Computed values

With LAK on r²SCAN geometries, we obtain for an O atom (bonded to 3 In and 1 Ga; 3.71 Å from the defect) at an O vacancy holding one H (charge +1; as H on metal; the missing O was bonded to 1 In, 2 Ga and 1 Zn; nearest metals Ga at 1.8 Å, In at 2.3 Å, Ga at 2.8 Å, Zn at 2.9 Å and Zn at 3.2 Å) in amorphous In-Ga-Zn oxide (In:Ga:Zn = 1:4:1) (remark: such values missed their lab check; a learned potential made the glass) a ¹⁷O quadrupole coupling constant (C_Q) of 2.92 MHz.
With LAK on r²SCAN geometries, we obtain for an O atom (bonded to 1 In, 1 Ga and 1 Zn; to 1 In, 1 Ga and 2 Zn without the defect; 2.50 Å from the defect) at an O vacancy (charge +2; the missing O was bonded to 1 Ga and 2 Zn; nearest metals Zn at 2.3 Å, Zn at 2.4 Å, Ga at 2.5 Å, Zn at 2.9 Å and Ga at 3.0 Å) in amorphous oxide with a metal composition of In:Ga:Zn = 1:3:6 (remark: such values missed their lab check; a learned potential made the glass) a ¹⁷O quadrupole coupling constant (C_Q) of 4.11 MHz.
Calculations on an O atom (bonded to 3 Ga; 3.16 Å from the defect) at an O vacancy with one H 2.2 Å away (charge -1; as H on metal; the missing O was bonded to 3 Ga; the metals nearest to the vacant site are Ga at 1.6 Å, Ga at 1.6 Å, Ga at 2.5 Å, Ga at 3.2 Å and Ga at 3.3 Å) in amorphous oxide with a metal composition of In:Ga:Zn = 1:3:2 with LAK on r²SCAN geometries (remark: such values missed their lab check; a learned potential made the glass; metals trap two of the electrons, and in HSE06 such forms are almost never as stable as charge +1) yield a ¹⁷O quadrupole coupling constant (C_Q) of 4.27 MHz.
Calculations on an O atom (bonded to 3 In and 1 Ga; 3.62 Å from the defect) at interstitial H (charge +1; as a hydroxyl; nearest metals In at 2.7 Å, In at 2.7 Å, In at 2.8 Å, Ga at 3.0 Å and Ga at 3.4 Å) in amorphous In-Ga oxide (In:Ga = 1:1) with LAK on r²SCAN geometries (remark: such values missed their lab check; a learned potential made the glass) yield a ¹⁷O quadrupole coupling constant (C_Q) of -2.50 MHz.
Calculations on an O atom (bonded to 4 In; 3.15 Å from the defect) at an O vacancy (charge 0; the missing O was bonded to 4 In; nearest metals In at 1.4 Å, In at 2.1 Å, In at 2.2 Å, In at 2.5 Å and In at 3.8 Å) in amorphous oxide with a metal composition of In:Ga:Zn = 10:1:1 with LAK on r²SCAN geometries (remark: such values missed their lab check; a learned potential made the glass; it may ionize in a larger cell) yield a ¹⁷O quadrupole coupling constant (C_Q) of -1.76 MHz.
Calculations on an O atom (bonded to 4 Zn; 3.53 Å from the defect) at an O vacancy (charge +2; the missing O was bonded to 4 Zn; nearest metals Zn at 1.9 Å, Zn at 2.2 Å, Zn at 2.5 Å, Zn at 2.5 Å and Zn at 3.3 Å) in amorphous In-Zn oxide (In:Zn = 1:5) with DFT (r2SCAN) (remark: such values missed their lab check; a learned potential made the glass) yield a ¹⁷O quadrupole coupling constant (C_Q) of -2.01 MHz and an electric-field-gradient (EFG) asymmetry η of 0.79.
Calculations on an O atom (bonded to 1 Ga and 2 Zn; to 1 In, 1 Ga and 1 Zn without the defect; 3.83 Å from the defect) at an O vacancy with one H 2.3 Å away (charge -1; as H on metal; the missing O was bonded to 1 In and 2 Ga; the metals nearest to the vacant site are Ga at 1.5 Å, Zn at 1.6 Å, Zn at 2.3 Å, Ga at 2.5 Å and Ga at 3.0 Å) in amorphous InGaZnO4 with DFT (r2SCAN) (remark: such values missed their lab check; a learned potential made the glass; metals trap two of the electrons, and in HSE06 such forms are almost never as stable as charge +1) yield a ¹⁷O quadrupole coupling constant (C_Q) of 4.51 MHz and an electric-field-gradient (EFG) asymmetry η of 0.75.
Calculations on an O atom (bonded to 2 Ga and 2 Zn; 3.60 Å from the defect) at an O vacancy holding one H (charge +1; as H on metal; the missing O was bonded to 1 In and 2 Zn; nearest metals Zn at 1.9 Å, Zn at 1.9 Å, In at 2.8 Å, Ga at 3.2 Å and Ga at 3.4 Å) in amorphous oxide with a metal composition of In:Ga:Zn = 1:1:2 with LAK on r²SCAN geometries (remark: such values missed their lab check; a learned potential made the glass) yield a ¹⁷O quadrupole coupling constant (C_Q) of -1.33 MHz.
Calculations on an O atom (bonded to 1 Ga and 2 Zn; 3.83 Å from the defect) at an O vacancy with one H 3.8 Å away (charge -1; as H on metal; the missing O was bonded to 2 Ga and 1 Zn; the metals nearest to the vacant site are Zn at 1.7 Å, Ga at 1.8 Å, Zn at 2.1 Å, Zn at 2.4 Å and Zn at 2.8 Å) in a-GaZnO (Ga:Zn = 1:2) with HSE06 on r²SCAN geometries (remark: such values missed their lab check; a learned potential made the glass; metals trap two of the electrons, and in HSE06 such forms are almost never as stable as charge +1) yield a ¹⁷O quadrupole coupling constant (C_Q) of -2.52 MHz.
With LAK on r²SCAN geometries, we obtain for an O atom (bonded to 1 In and 3 Zn at 1.93 to 2.19 Å) in a-InZnO (In:Zn = 1:3) (no defects, quench #6) (remark: such values missed their lab check; a learned potential made the glass) a ¹⁷O quadrupole coupling constant (C_Q) of 2.78 MHz.
With HSE06 on r²SCAN geometries, we obtain for an O atom (bonded to 1 Ga and 2 Zn; 2.90 Å from the defect) at interstitial H (charge -1; as a hydroxyl; nearest metals Ga at 2.5 Å, Zn at 2.5 Å, Zn at 2.5 Å, Zn at 2.6 Å and Ga at 2.7 Å) in amorphous Ga-Zn oxide (Ga:Zn = 2:1) (remark: such values missed their lab check; a learned potential made the glass; metals trap two of the electrons; includes a lasting rearrangement of the glass) a ¹⁷O quadrupole coupling constant (C_Q) of 4.17 MHz.
Calculations on an O atom (neighbours In at 2.06 Å (which has 5 O), In at 2.08 Å (5 O), In at 2.17 Å (4 O); 2.54 Å from the defect) at interstitial H (charge -1; as H on metal; nearest metals In at 1.9 Å, Zn at 2.0 Å, In at 2.2 Å, In at 3.0 Å and In at 3.4 Å) in a-InZnO (In:Zn = 1:1) with HSE06 on r²SCAN geometries (remark: such values missed their lab check; a learned potential made the glass; usually not the lowest form at this charge; includes a lasting rearrangement of the glass) yield a ¹⁷O quadrupole coupling constant (C_Q) of 5.48 MHz and an electric-field-gradient (EFG) asymmetry η of 0.64.
Calculations on an O atom (bonded to 4 In; 3.52 Å from the defect) at interstitial H (charge -1; as H on metal; nearest metals Zn at 1.7 Å, In at 2.2 Å, In at 2.4 Å, Zn at 3.1 Å and In at 3.1 Å) in a-InZnO (In:Zn = 5:1) with HSE06 on r²SCAN geometries (remark: such values missed their lab check; a learned potential made the glass; usually not the lowest form at this charge; includes a lasting rearrangement of the glass) yield a ¹⁷O quadrupole coupling constant (C_Q) of -2.48 MHz.
Calculations on an O atom (bonded to 4 In; 3.98 Å from the defect) at an O vacancy holding one H (charge +1; as H on metal; the missing O was bonded to 4 In; nearest metals In at 2.1 Å, In at 2.1 Å, In at 2.4 Å, In at 2.5 Å and In at 3.5 Å) in In2O3 in the amorphous state with DFT (r2SCAN) (remark: such values missed their lab check; a learned potential made the glass) yield a ¹⁷O quadrupole coupling constant (C_Q) of -2.10 MHz and an electric-field-gradient (EFG) asymmetry η of 0.84.
Calculations on an O atom (bonded to 4 Zn; 3.71 Å from the defect) at interstitial H (charge -1; as a hydroxyl; nearest metals Zn at 2.5 Å, Zn at 2.7 Å, In at 2.8 Å, Zn at 2.8 Å and In at 3.1 Å) in amorphous In-Zn oxide (In:Zn = 1:2) with LAK on r²SCAN geometries (remark: such values missed their lab check; a learned potential made the glass; it may ionize in a larger cell; metals trap two of the electrons, and in HSE06 such forms are almost never as stable as charge +1; includes a lasting rearrangement of the glass) yield a ¹⁷O quadrupole coupling constant (C_Q) of -1.11 MHz.
With LAK on r²SCAN geometries, we obtain for an O atom (bonded to 3 Ga; to 4 Ga without the defect; 3.52 Å from the defect) at interstitial H (charge +1; as a hydroxyl; nearest metals Ga at 2.3 Å, Ga at 2.4 Å, Ga at 2.6 Å, Zn at 2.6 Å and Ga at 3.1 Å) in a-GaZnO (Ga:Zn = 5:1) (remark: such values missed their lab check; a learned potential made the glass; the sign means little, as η is near 1) a ¹⁷O quadrupole coupling constant (C_Q) of 4.14 MHz.
With r²SCAN with semicore states, we obtain for an O atom (bonded to 4 In at 2.15 to 2.37 Å) in amorphous In-Zn oxide (In:Zn = 2:1) (defect-free, quenched sample 4) (remark: such values missed their lab check; a learned potential made the glass) a ¹⁷O quadrupole coupling constant (C_Q) of 3.69 MHz.
With r²SCAN with semicore states, we obtain for an O atom (bonded to 2 In and 1 Ga at 1.83 to 2.13 Å) (the lower in coupling of 2 such) in amorphous oxide with a metal composition of In:Ga:Zn = 3:2:1 (no defects, quench #5) (remark: such values missed their lab check; a learned potential made the glass) a ¹⁷O quadrupole coupling constant (C_Q) of 4.52 MHz.
With LAK on r²SCAN geometries, we obtain for an O atom (bonded to 3 Ga at 1.84 to 1.93 Å) (the higher in coupling of 2 such) in amorphous Ga2O3 (defect-free, quenched sample 7) (remark: such values missed their lab check; a learned potential made the glass) a ¹⁷O quadrupole coupling constant (C_Q) of 5.36 MHz.
With LAK on r²SCAN geometries, we obtain for an O atom (bonded to 2 In and 1 Zn at 1.98 to 2.06 Å) in amorphous oxide with a metal composition of In:Ga:Zn = 5:1:6 (no defects, quench #5) (remark: such values missed their lab check; a learned potential made the glass) a ¹⁷O quadrupole coupling constant (C_Q) of 3.99 MHz.
With LAK on r²SCAN geometries, we obtain for an O atom (bonded to 4 In; 2.95 Å from the defect) at an O vacancy (charge +2; the missing O was bonded to 2 In, 1 Ga and 1 Zn; nearest metals Zn at 2.3 Å, In at 2.5 Å, In at 2.7 Å, Ga at 2.9 Å and In at 3.1 Å) in amorphous In-Ga-Zn oxide (In:Ga:Zn = 3:1:1) (remark: such values missed their lab check; a learned potential made the glass) a ¹⁷O quadrupole coupling constant (C_Q) of 1.82 MHz.
Calculations on an O atom (bonded to 2 In and 1 Ga; to 1 In and 2 Ga without the defect; 1.75 Å from the defect) at an O vacancy (charge +2; the missing O was bonded to 1 In and 2 Ga; nearest metals In at 2.1 Å, Ga at 2.2 Å, Ga at 2.4 Å, Ga at 3.0 Å and Ga at 3.7 Å) in a-InGaO (In:Ga = 1:2) with DFT (r2SCAN) (remark: such values missed their lab check; a learned potential made the glass; includes a lasting rearrangement of the glass) yield a ¹⁷O quadrupole coupling constant (C_Q) of 5.25 MHz and an electric-field-gradient (EFG) asymmetry η of 0.69.
Calculations on an O atom (bonded to 2 In and 2 Ga; 3.44 Å from the defect) at an O vacancy with one H 2.0 Å away (charge -1; as H on metal; the missing O was bonded to 3 In; the metals nearest to the vacant site are In at 1.7 Å, In at 1.7 Å, In at 2.2 Å, Ga at 3.6 Å and Ga at 3.6 Å) in amorphous oxide with a metal composition of In:Ga:Zn = 3:1:2 with LAK on r²SCAN geometries (remark: such values missed their lab check; a learned potential made the glass; metals trap two of the electrons, and in HSE06 such forms are almost never as stable as charge +1) yield a ¹⁷O quadrupole coupling constant (C_Q) of -2.61 MHz.
Calculations on an O atom (bonded to 2 Ga and 1 Zn; 1.98 Å from the defect) at an O vacancy holding two H (charge +2; as one H on metal and a hydroxyl; the missing O was bonded to 1 Ga and 2 Zn; nearest metals Ga at 1.7 Å, Zn at 2.1 Å, Zn at 2.1 Å, Zn at 2.9 Å and Zn at 3.8 Å) in a-GaZnO (Ga:Zn = 1:1) with HSE06 on r²SCAN geometries (remark: such values missed their lab check; a learned potential made the glass) yield a ¹⁷O quadrupole coupling constant (C_Q) of -3.71 MHz.
Calculations on an O atom (bonded to 3 Ga at 1.87 to 1.91 Å) in a-InGaO (In:Ga = 1:5) (no defects, quench #7) with r²SCAN with semicore states (remark: such values missed their lab check; a learned potential made the glass) yield a ¹⁷O quadrupole coupling constant (C_Q) of 5.07 MHz.
Calculations on an O atom (bonded to 2 Ga and 1 Zn; 3.05 Å from the defect) at interstitial H (charge +1; as a hydroxyl; nearest metals Zn at 2.4 Å, Ga at 2.5 Å, Zn at 2.6 Å, Ga at 2.6 Å and Zn at 2.8 Å) in amorphous Ga-Zn oxide (Ga:Zn = 1:5) with LAK on r²SCAN geometries (remark: such values missed their lab check; a learned potential made the glass) yield a ¹⁷O quadrupole coupling constant (C_Q) of 4.64 MHz.
With HSE06 on r²SCAN geometries, we obtain for an O atom (bonded to 1 In, 1 Ga and 1 Zn; to 1 In, 1 Ga and 2 Zn without the defect; 2.67 Å from the defect) at an O vacancy holding one H (charge +1; as H on metal; the missing O was bonded to 1 In, 1 Ga and 1 Zn; nearest metals Ga at 1.9 Å, Zn at 2.2 Å, Zn at 2.7 Å, In at 3.0 Å and Ga at 3.7 Å) in amorphous oxide with a metal composition of In:Ga:Zn = 2:1:2 (remark: such values missed their lab check; a learned potential made the glass; the sign means little, as η is near 1) a ¹⁷O quadrupole coupling constant (C_Q) of 4.95 MHz.
With LAK on r²SCAN geometries, we obtain for an O atom (bonded to 4 In; 3.43 Å from the defect) at interstitial H (charge +1; as a hydroxyl; nearest metals Zn at 2.4 Å, Ga at 2.4 Å, In at 2.6 Å, In at 2.6 Å and In at 2.7 Å) in amorphous oxide with a metal composition of In:Ga:Zn = 1:2:1 (remark: such values missed their lab check; a learned potential made the glass) a ¹⁷O quadrupole coupling constant (C_Q) of -2.11 MHz.
With DFT (r2SCAN), we obtain for an O atom (bonded to 1 In and 2 Ga; 2.81 Å from the defect) at an O vacancy holding two H (charge 0; as two H on metals; the missing O was bonded to 1 In and 2 Ga; nearest metals Ga at 1.8 Å, In at 2.2 Å, Ga at 2.4 Å, Ga at 3.4 Å and Ga at 3.8 Å) in amorphous oxide with a metal composition of In:Ga:Zn = 2:3:1 (remark: such values missed their lab check; a learned potential made the glass) a ¹⁷O quadrupole coupling constant (C_Q) of 5.20 MHz and an electric-field-gradient (EFG) asymmetry η of 0.50.
Calculations on an O atom (bonded to 2 In and 1 Zn at 1.93 to 2.12 Å) in amorphous oxide with a metal composition of In:Ga:Zn = 4:1:1 (no defects, quench #7) with r²SCAN with semicore states (remark: such values missed their lab check; a learned potential made the glass) yield a ¹⁷O quadrupole coupling constant (C_Q) of 3.68 MHz.
With LAK on r²SCAN geometries, we obtain for an O atom (bonded to 3 In; 2.33 Å from the defect) at interstitial H (charge -1; as H on metal; nearest metals Ga at 1.6 Å, In at 2.3 Å, In at 3.0 Å, Ga at 3.4 Å and In at 3.5 Å) in a-InGaO (In:Ga = 3:1) (remark: such values missed their lab check; a learned potential made the glass; usually not the lowest form at this charge; includes a lasting rearrangement of the glass) a ¹⁷O quadrupole coupling constant (C_Q) of 5.85 MHz.
With DFT (r2SCAN), we obtain for an O atom (bonded to 2 In, 1 Ga and 1 Zn; 2.62 Å from the defect) at an O vacancy with one H 2.2 Å away (charge -1; as H on metal; the missing O was bonded to 1 In and 2 Ga; the metals nearest to the vacant site are Ga at 1.0 Å, Ga at 1.8 Å, In at 2.7 Å, In at 3.0 Å and Zn at 3.4 Å) in amorphous oxide with a metal composition of In:Ga:Zn = 2:1:1 (remark: such values missed their lab check; a learned potential made the glass; metals trap two of the electrons, and in HSE06 such forms are almost never as stable as charge +1; the sign means little, as η is near 1) a ¹⁷O quadrupole coupling constant (C_Q) of 2.57 MHz and an electric-field-gradient (EFG) asymmetry η of 0.92.